Computed values

At the MEAM (force field) level, CSi3 (P-6m2, #187) (+2.25% biaxial strain in the (0001) plane) shows an energy relative to the unstrained cell of 19.71 meV/atom and a mean in-plane stress, positive in tension of 8.911 GPa. According to PET-OMat-S (machine-learned potential), WAs2 (C2/m) (+3% uniaxial strain along [010]) has an energy relative to the unstrained cell of 6.231 meV/atom and a uniaxial stress, positive in tension of 3.640 GPa. At the optB88-vdW level, Tl2CdZnF6 (P4/mmm) (-1.2% biaxial strain in the (001) plane) shows an energy relative to the unstrained cell of 2.105 meV/atom and a mean in-plane stress, positive in tension of -1.748 GPa. According to EAM (force field), NiPt2Au9 (C2/m) (-1.5% biaxial strain in the (001) plane) has an energy relative to the unstrained cell of 5.257 meV/atom and a mean in-plane stress, positive in tension of -3.654 GPa. At the DFT (PBEsol) level, Al2Se5 (I4/m, #87) (+2% uniaxial strain along [100], other dimensions held) shows an energy relative to the unstrained cell of 1.656 meV/atom and a uniaxial stress, positive in tension of 1.093 GPa. At the PET-OMAD-S (machine-learned potential) level, BaCu4As2 (Cmmm, #65) (-1.2% biaxial strain in the (100) plane) shows an energy relative to the unstrained cell of 2.179 meV/atom and a mean in-plane stress, positive in tension of -1.671 GPa. According to PET-OMAD-S (machine-learned potential), PbS2 (I4/mcm, #140) (+1.2% uniaxial strain along [100]) has an energy relative to the unstrained cell of 0.444 meV/atom and a uniaxial stress, positive in tension of 0.534 GPa. According to DFT (PBEsol), ordered MgS0.5Se0.5 (I-42d, #122) (-2% biaxial strain in the (001) plane) has an energy relative to the unstrained cell of 2.878 meV/atom and a mean in-plane stress, positive in tension of -0.968 GPa. At the PET-OMAD-S (machine-learned potential) level, L12 TaRh3 (Pm-3m) (-2.4% uniaxial strain along [001]) shows an energy relative to the unstrained cell of 7.691 meV/atom and a uniaxial stress, positive in tension of -7.157 GPa. At the r2SCAN meta-GGA level, monoclinic Cu2SiS3 (Cc, #9) (+1.8% shear strain between [010] and [100]) shows an energy relative to the unstrained cell of 0.758 meV/atom and a shear stress of 0.773 GPa. At the PET-OMAD-S (machine-learned potential) level, In3Ga2N4As (R3m, #160) (+2.25% uniaxial strain along [0001], other dimensions held) shows an energy relative to the unstrained cell of 5.318 meV/atom and a uniaxial stress, positive in tension of 4.651 GPa. At the MACE-MPA-0 (machine-learned potential) level, ordered Ge0.5Si0.5C (P-4m2, #115) (+2% biaxial strain in the (001) plane) shows an energy relative to the unstrained cell of 9.001 meV/atom and a mean in-plane stress, positive in tension of 6.137 GPa.